Computed values

cubic SnIrGd4 [F-43m] by PBE+U -> cell parameter a 13.88 angstrom
B3AlP2As2 [Cm] by GFN1-xTB (tight binding) -> wavenumber of the lowest-lying optical phonon at the Brillouin zone centre (negative if imaginary) -34.10 cm-1